PBEsol+D3(BJ) gives Al4AsSb3 in P3m1 (remark: doubtful: the gap is so narrow that the bands may be inverted) an effective mass of electrons of 0.11 m_0.
r2SCAN gives Cl6TaTl2 in P-3m1, no. 164 an atomic volume of 27.1 Å^3/atom.
r2SCAN predicts that Au substituting for Ag (next to 2 Ag, 6 Al, 2 Mo and 2 Nb) in NbMoAg2Al4 in Pmm2 (1 in 8) has a DOS within ~0.4 eV of E_F of 0.622 states/eV per atom.
N12 gives a NbO4V(110) slab in C2/m, no. 12 (3.7 Å film) (remark: doubtful: it includes the strain energy of another functional's geometry) a surface energy σ of 0.63 J m-2.